Relaxed structures from a DFT study of interstitial H at the C core of the 90° Shockley partial in SiC (F-43m)

They can include metastable forms and reference structures, such as a clean host or a free molecule. Learned potentials proposed many of the starting structures, and made any amorphous part.

The defect in the dipole's cell (C288HSi288, net moment 1 μB), relaxed in r2SCAN:
577
Lattice="15.0888 -15.1411 0.0158 16.9147 15.1411 -0.0209 0 0 12.3218" pbc="T T T"
C 8.439 -7.888 0.012
C 13.821 -7.884 0.007
C 19.138 -7.866 0.007
Si 15.606 -7.255 0.009
Si 20.907 -7.25 0.007
C 15.639 -5.365 0.011
C 20.928 -5.377 0.014
Si 22.703 -4.782 0.028
Si 6.6 -4.696 0.009
Si 12.086 -4.718 0.004
Si 17.424 -4.735 0.012
C 22.756 -2.896 0.036
C 27.863 -2.924 0.002
C 6.525 -2.804 0.004
C 12.188 -2.826 0.005
C 17.516 -2.848 0.015
Si 2.879 -2.195 0.007
Si 14.024 -2.2 0.01
Si 19.303 -2.219 0.017
C 2.621 -0.308 0.029
C 14.277 -0.317 0.011
C 19.499 -0.33 0.017
Si 0.818 0.322 -0.001
Si 16.072 0.321 0.006
Si 21.299 0.284 0.015
Si 6.051 0.362 0.016
C 16.268 2.209 0.008
C 21.642 2.164 0.009
C 27.271 2.156 -0.004
C 11.067 2.346 -0.003
Si 18.069 2.843 0.008
Si 12.82 2.896 0.005
C 18.149 4.734 0.006
C 23.54 4.666 0.02
C 12.866 4.762 0.009
Si 25.345 5.322 -0.002
Si 14.628 5.376 0.006
Si 19.944 5.357 0.009
C 9.341 7.244 -0.001
C 14.638 7.253 0.005
C 19.965 7.254 0.002
Si 11.108 7.849 0.019
Si 16.402 7.887 -0.001
Si 21.755 7.885 0.003
C 11.09 9.71 0.044
C 16.367 9.773 -0.009
C 21.731 9.788 -0.008
Si 12.837 10.35 0.001
Si 18.131 10.409 -0.011
Si 24.53 -2.333 0.149
Si 10.908 0.5 0.143
Si 23.521 2.732 0.057
C 25.049 -0.507 0.56
Si 8.809 0.506 1.169
C 26.594 -0.498 1.294
C 13.058 -12.935 1.539
Si 14.818 -12.294 1.546
C 14.74 -10.405 1.546
C 20.031 -10.365 1.532
Si 11.129 -9.806 1.547
Si 16.507 -9.77 1.548
C 11.128 -7.889 1.545
C 16.491 -7.884 1.548
C 21.777 -7.879 1.542
Si 12.928 -7.255 1.548
Si 18.261 -7.249 1.548
C 7.549 -5.299 1.545
Si 9.365 -4.663 1.508
C 9.407 -2.734 1.45
Si 26.972 -2.333 1.54
Si 11.332 -2.153 1.531
C 22.127 -0.378 1.516
Si 30.196 0.312 1.506
C 3.262 2.23 1.532
C 13.641 2.217 1.548
C 8.445 2.32 1.469
Si 26.267 2.724 1.54
Si 4.983 2.906 1.517
Si 10.197 2.947 1.528
C 15.493 4.735 1.547
C 26.24 4.663 1.532
C 10.218 4.796 1.542
Si 6.697 5.405 1.511
Si 11.989 5.378 1.547
Si 17.271 5.369 1.546
C 22.666 7.249 1.545
C 17.291 7.259 1.541
Si 13.751 7.869 1.546
Si 19.07 7.892 1.54
C 13.722 9.744 1.543
C 19.043 9.787 1.532
Si 15.469 10.392 1.532
Si 20.823 10.431 1.531
C 15.383 12.277 1.517
Si 17.119 12.93 1.518
C 16.903 14.821 1.515
Si 23.548 -7.292 1.553
Si 7.543 -7.234 1.555
C 12.962 -5.354 1.55
C 18.29 -5.368 1.55
C 23.545 -5.444 1.562
Si 20.064 -4.751 1.554
Si 25.297 -4.841 1.619
Si 14.766 -4.731 1.552
C 20.14 -2.867 1.552
C 3.828 -2.813 1.551
C 14.865 -2.839 1.558
Si 21.914 -2.269 1.564
Si 16.677 -2.205 1.557
Si 5.612 -2.144 1.566
C 5.339 -0.256 1.613
C 11.747 -0.301 1.595
C 16.884 -0.317 1.56
Si 3.485 0.344 1.561
Si 13.489 0.326 1.568
Si 18.685 0.318 1.553
C 24.374 2.098 1.641
C 18.936 2.205 1.552
Si 15.418 2.848 1.55
Si 20.772 2.821 1.558
C 20.836 4.719 1.552
Si 22.649 5.324 1.563
C 11.992 7.239 1.556
C 25.269 -2.997 1.697
Si 23.898 0.228 1.831
C 9.086 -0.277 2.895
Si 27.419 0.265 2.935
Si 8.598 -2.105 3.022
C 29.294 -0.337 2.996
C 27.247 2.163 3.048
Si 7.576 2.95 3.017
C 7.579 4.804 3.046
Si 14.475 12.915 3.044
C 15.719 -12.925 3.084
Si 17.467 -12.284 3.091
C 12.051 -10.422 3.083
C 17.396 -10.4 3.087
Si 13.835 -9.782 3.085
Si 19.15 -9.758 3.083
C 8.44 -7.885 3.092
C 13.823 -7.887 3.086
C 19.132 -7.886 3.087
Si 15.608 -7.255 3.088
Si 20.896 -7.271 3.085
Si 10.235 -7.232 3.082
C 15.644 -5.366 3.09
C 20.904 -5.414 3.092
C 10.254 -5.304 3.071
Si 22.67 -4.845 3.096
Si 12.077 -4.705 3.09
Si 17.429 -4.734 3.091
Si 6.652 -4.638 3.091
C 22.675 -3.019 3.094
C 27.859 -2.907 3.085
C 12.157 -2.807 3.102
C 17.529 -2.846 3.092
C 6.646 -2.67 3.09
Si 2.873 -2.198 3.085
Si 14.014 -2.192 3.101
Si 19.319 -2.22 3.093
C 2.631 -0.306 3.085
C 14.274 -0.309 3.128
C 19.527 -0.331 3.083
Si 0.833 0.324 3.066
Si 10.856 0.346 3.096
Si 16.075 0.325 3.112
Si 21.328 0.272 3.053
C 11.01 2.237 3.064
C 16.272 2.213 3.093
C 21.648 2.161 3.109
C 5.821 2.354 3.069
Si 18.072 2.848 3.092
Si 29.036 2.82 3.051
Si 12.785 2.852 3.082
C 12.845 4.732 3.086
C 18.152 4.74 3.088
C 23.543 4.679 3.121
Si 25.349 5.326 3.08
Si 9.342 5.4 3.077
Si 14.617 5.361 3.086
Si 19.95 5.365 3.09
C 14.631 7.241 3.084
C 9.339 7.254 3.086
C 19.975 7.268 3.081
Si 11.11 7.843 3.1
Si 16.398 7.881 3.08
Si 21.77 7.905 3.081
C 11.097 9.695 3.12
C 16.365 9.768 3.072
C 21.763 9.829 3.072
Si 12.834 10.354 3.085
Si 18.128 10.406 3.07
C 18.033 12.295 3.059
Si 24.36 -2.352 3.248
Si 6.014 0.503 3.215
Si 23.528 2.754 3.175
C 23.851 -0.517 3.697
Si 8.104 0.512 4.253
C 22.315 -0.499 4.424
C 26.76 -0.383 4.507
C 13.042 -12.939 4.612
Si 14.812 -12.3 4.622
C 14.736 -10.409 4.626
C 20.03 -10.361 4.633
Si 11.15 -9.781 4.624
Si 16.505 -9.772 4.627
C 11.14 -7.873 4.621
C 16.489 -7.886 4.628
C 21.778 -7.877 4.626
Si 18.26 -7.252 4.627
Si 23.548 -7.281 4.641
Si 7.543 -7.232 4.633
Si 12.935 -7.248 4.625
C 12.971 -5.352 4.625
C 18.288 -5.373 4.631
C 23.547 -5.426 4.648
C 7.548 -5.302 4.631
Si 20.062 -4.762 4.631
Si 9.363 -4.664 4.623
Si 14.774 -4.729 4.63
C 20.138 -2.888 4.633
C 3.811 -2.832 4.62
C 14.882 -2.841 4.633
C 9.399 -2.736 4.621
Si 21.912 -2.325 4.62
Si 26.971 -2.276 4.609
Si 16.695 -2.203 4.635
Si 5.577 -2.145 4.627
C 16.929 -0.317 4.639
Si 3.423 0.336 4.644
Si 18.735 0.318 4.629
Si 30.164 0.309 4.558
C 3.255 2.23 4.621
C 13.628 2.221 4.629
C 18.941 2.208 4.632
C 8.435 2.322 4.553
Si 15.413 2.849 4.629
Si 20.769 2.823 4.633
Si 26.342 2.807 4.622
Si 4.978 2.912 4.621
Si 10.191 2.902 4.603
C 15.489 4.735 4.627
C 20.836 4.723 4.631
C 26.28 4.711 4.613
C 10.214 4.768 4.613
Si 22.644 5.343 4.642
Si 6.698 5.403 4.597
Si 11.983 5.366 4.627
Si 17.27 5.368 4.626
C 11.99 7.229 4.634
C 17.289 7.257 4.622
C 22.663 7.26 4.626
Si 13.75 7.863 4.624
Si 19.069 7.888 4.62
C 13.723 9.737 4.618
C 19.039 9.781 4.611
Si 15.468 10.394 4.609
Si 20.817 10.421 4.611
C 15.379 12.284 4.59
Si 17.118 12.931 4.594
C 16.898 14.824 4.577
Si 25.308 -4.833 4.672
C 25.288 -2.982 4.712
Si 11.288 -2.155 4.656
C 5.166 -0.282 4.681
C 11.562 -0.269 4.702
Si 13.42 0.34 4.66
C 24.56 2.14 4.719
Si 25.013 0.253 4.894
C 7.825 -0.283 5.962
Si 27.582 0.26 6.049
C 27.861 -2.924 6.144
Si 8.318 -2.137 6.095
C 19.639 -0.334 6.127
C 29.374 -0.341 6.111
Si 21.525 0.266 6.083
C 21.69 2.163 6.147
C 27.273 2.156 6.148
C 5.873 2.258 6.146
Si 29.048 2.829 6.144
Si 7.586 2.937 6.105
C 7.577 4.793 6.132
Si 18.13 10.41 6.15
C 18.036 12.299 6.14
Si 14.482 12.905 6.129
C 15.711 -12.926 6.166
Si 17.46 -12.283 6.17
C 12.056 -10.414 6.166
C 17.396 -10.395 6.169
Si 13.838 -9.777 6.168
Si 19.149 -9.739 6.165
C 8.443 -7.881 6.173
C 13.825 -7.882 6.168
C 19.138 -7.865 6.168
Si 15.61 -7.252 6.17
Si 10.241 -7.24 6.162
Si 20.908 -7.249 6.167
C 15.646 -5.361 6.172
C 20.931 -5.375 6.174
C 10.271 -5.328 6.151
Si 22.704 -4.78 6.189
Si 6.601 -4.695 6.17
Si 12.089 -4.715 6.165
Si 17.435 -4.731 6.172
C 22.761 -2.894 6.192
C 6.525 -2.804 6.166
C 12.19 -2.824 6.166
C 17.542 -2.842 6.174
Si 2.879 -2.195 6.168
Si 14.028 -2.197 6.171
Si 19.344 -2.217 6.169
C 2.621 -0.307 6.19
C 14.283 -0.314 6.173
Si 0.817 0.322 6.159
Si 16.081 0.324 6.166
Si 6.051 0.363 6.178
C 16.271 2.213 6.169
C 11.066 2.347 6.159
Si 18.073 2.845 6.168
Si 23.547 2.765 6.205
Si 12.818 2.898 6.167
C 18.15 4.736 6.168
C 23.549 4.687 6.178
C 12.865 4.763 6.17
Si 25.353 5.333 6.157
Si 9.342 5.389 6.152
Si 14.627 5.378 6.168
Si 19.947 5.357 6.169
C 9.34 7.245 6.163
C 14.637 7.254 6.166
C 19.966 7.254 6.163
Si 11.109 7.842 6.174
Si 16.401 7.888 6.16
Si 21.755 7.887 6.164
C 11.093 9.698 6.19
C 16.367 9.774 6.152
C 21.732 9.789 6.154
Si 12.836 10.348 6.153
Si 24.54 -2.334 6.298
Si 10.905 0.502 6.305
C 25.086 -0.513 6.66
Si 8.808 0.507 7.331
C 26.613 -0.506 7.432
C 9.407 -2.733 7.611
C 8.444 2.321 7.63
C 13.055 -12.936 7.698
Si 14.817 -12.294 7.706
C 14.74 -10.405 7.707
C 20.031 -10.363 7.694
Si 11.133 -9.803 7.707
Si 16.508 -9.768 7.709
C 11.131 -7.886 7.705
C 16.494 -7.881 7.709
C 21.777 -7.875 7.704
Si 12.93 -7.253 7.709
Si 23.546 -7.285 7.718
Si 7.544 -7.232 7.716
Si 18.265 -7.245 7.71
C 12.965 -5.352 7.711
C 18.298 -5.362 7.713
C 23.545 -5.434 7.729
C 7.549 -5.298 7.706
Si 9.366 -4.661 7.669
Si 14.771 -4.729 7.712
Si 20.075 -4.742 7.716
C 20.165 -2.857 7.717
C 3.827 -2.813 7.713
C 14.875 -2.836 7.716
Si 26.983 -2.34 7.686
Si 11.333 -2.152 7.691
Si 16.693 -2.203 7.71
Si 21.948 -2.249 7.731
Si 5.611 -2.144 7.728
C 22.209 -0.362 7.703
C 16.925 -0.316 7.698
Si 3.484 0.345 7.722
Si 13.49 0.328 7.727
Si 18.75 0.313 7.677
Si 30.185 0.311 7.658
C 3.261 2.231 7.693
C 13.641 2.219 7.708
C 18.956 2.201 7.701
Si 26.275 2.731 7.694
Si 20.793 2.807 7.704
Si 4.982 2.908 7.678
Si 10.196 2.948 7.69
Si 15.419 2.85 7.71
C 15.492 4.737 7.708
C 20.844 4.711 7.706
C 26.247 4.668 7.691
C 10.218 4.797 7.703
Si 22.653 5.327 7.722
Si 6.697 5.407 7.673
Si 11.988 5.379 7.709
Si 17.272 5.369 7.707
C 11.991 7.24 7.716
C 17.29 7.26 7.702
C 22.667 7.251 7.706
Si 13.749 7.871 7.706
Si 19.071 7.892 7.701
C 13.719 9.747 7.702
C 19.042 9.787 7.693
Si 15.467 10.394 7.691
Si 20.822 10.431 7.693
C 15.379 12.279 7.674
Si 17.116 12.931 7.677
C 16.896 14.822 7.671
Si 25.308 -4.862 7.762
C 25.297 -3.038 7.817
C 5.338 -0.256 7.774
C 11.748 -0.3 7.755
C 24.392 2.121 7.78
Si 24.017 0.248 7.92
C 9.086 -0.277 9.056
Si 27.421 0.255 9.1
C 15.717 -12.925 9.245
C 12.05 -10.425 9.245
C 17.398 -10.398 9.248
Si 13.835 -9.783 9.246
Si 19.152 -9.754 9.244
C 13.823 -7.888 9.247
C 19.137 -7.878 9.249
Si 15.608 -7.255 9.249
Si 20.902 -7.259 9.248
Si 10.235 -7.233 9.242
C 10.255 -5.304 9.231
Si 12.078 -4.705 9.25
C 27.859 -2.906 9.246
Si 2.87 -2.197 9.246
Si 8.598 -2.104 9.183
C 2.628 -0.306 9.245
C 19.528 -0.33 9.233
C 29.297 -0.338 9.156
Si 0.828 0.324 9.225
Si 21.327 0.284 9.226
C 11.01 2.237 9.225
C 16.278 2.211 9.247
C 27.242 2.156 9.21
C 5.821 2.355 9.23
Si 18.079 2.841 9.243
Si 29.034 2.815 9.212
Si 12.785 2.853 9.243
Si 7.576 2.951 9.179
C 12.845 4.733 9.248
C 18.155 4.735 9.244
C 7.579 4.806 9.207
Si 25.351 5.324 9.24
Si 9.342 5.402 9.238
Si 14.616 5.362 9.247
Si 19.953 5.359 9.246
C 14.63 7.243 9.245
C 9.339 7.256 9.247
C 19.976 7.264 9.24
Si 16.396 7.882 9.241
Si 21.771 7.903 9.243
C 16.363 9.77 9.233
C 21.763 9.827 9.233
Si 12.833 10.355 9.246
Si 18.126 10.407 9.231
C 18.03 12.296 9.22
Si 14.476 12.915 9.205
Si 17.467 -12.283 9.252
C 8.441 -7.887 9.253
C 15.645 -5.365 9.25
C 20.916 -5.393 9.257
Si 22.683 -4.807 9.267
Si 17.431 -4.733 9.251
Si 6.652 -4.639 9.252
C 22.712 -2.951 9.28
C 12.159 -2.807 9.261
C 17.531 -2.846 9.251
C 6.646 -2.67 9.251
Si 14.017 -2.192 9.257
Si 19.322 -2.218 9.252
C 14.283 -0.309 9.278
Si 10.857 0.346 9.256
Si 16.088 0.323 9.254
C 21.655 2.164 9.272
Si 23.532 2.748 9.325
C 23.546 4.674 9.281
Si 11.111 7.844 9.262
C 11.098 9.695 9.283
Si 24.459 -2.377 9.358
Si 6.014 0.504 9.376
C 24.452 -0.544 9.519
Si 8.104 0.513 10.414
C 26.829 -0.386 10.717
Si 30.162 0.307 10.723
C 8.436 2.323 10.713
C 16.897 14.824 10.739
C 13.04 -12.94 10.776
Si 14.81 -12.301 10.784
C 14.735 -10.41 10.788
C 20.03 -10.359 10.794
Si 11.148 -9.786 10.786
Si 16.504 -9.773 10.789
C 11.137 -7.877 10.782
C 16.488 -7.887 10.79
C 21.78 -7.873 10.787
Si 12.933 -7.251 10.786
Si 18.258 -7.252 10.789
Si 23.549 -7.276 10.801
Si 7.542 -7.236 10.794
C 12.968 -5.354 10.785
C 18.284 -5.374 10.793
C 23.551 -5.419 10.811
C 7.548 -5.304 10.791
Si 20.055 -4.76 10.797
Si 25.313 -4.83 10.842
Si 9.362 -4.666 10.783
Si 14.771 -4.731 10.789
C 20.12 -2.891 10.803
C 3.81 -2.832 10.78
C 14.876 -2.843 10.791
C 9.399 -2.737 10.781
Si 21.883 -2.309 10.814
Si 26.99 -2.281 10.788
Si 11.289 -2.155 10.815
Si 16.686 -2.206 10.791
Si 5.576 -2.145 10.787
C 21.953 -0.459 10.795
C 5.165 -0.282 10.842
C 16.911 -0.321 10.791
H 23.015 -0.228 10.803
Si 3.422 0.336 10.804
Si 13.425 0.338 10.815
Si 18.705 0.315 10.784
C 3.255 2.231 10.781
C 13.63 2.219 10.788
C 18.936 2.204 10.79
Si 15.417 2.845 10.785
Si 20.762 2.822 10.797
Si 26.338 2.798 10.785
Si 4.978 2.913 10.781
Si 10.191 2.902 10.763
C 15.49 4.733 10.786
C 20.833 4.722 10.792
C 26.275 4.703 10.776
C 10.214 4.768 10.773
Si 22.643 5.334 10.804
Si 6.699 5.406 10.758
Si 11.983 5.369 10.79
Si 17.272 5.364 10.784
C 11.989 7.233 10.799
C 17.289 7.255 10.78
C 22.663 7.254 10.787
Si 13.75 7.865 10.786
Si 19.069 7.887 10.78
C 13.721 9.739 10.782
C 19.038 9.78 10.771
Si 15.467 10.395 10.771
Si 20.816 10.421 10.771
C 15.377 12.285 10.755
Si 17.117 12.932 10.756
C 25.302 -2.982 10.887
C 11.566 -0.27 10.86
C 24.545 2.115 10.881
Si 25.079 0.254 11.051
C 7.825 -0.284 12.122
Si 27.604 0.266 12.25
C 15.711 -12.926 12.327
Si 17.46 -12.283 12.331
C 12.054 -10.415 12.328
C 17.396 -10.396 12.33
Si 13.837 -9.778 12.329
Si 19.148 -9.74 12.326
Si 10.238 -7.244 12.323
C 10.268 -5.332 12.312
Si 8.318 -2.138 12.255
C 29.389 -0.341 12.289
C 5.873 2.258 12.306
Si 29.047 2.831 12.308
Si 7.586 2.937 12.265
C 7.578 4.793 12.292
Si 9.344 5.389 12.312
C 18.036 12.298 12.301
Si 14.486 12.905 12.3
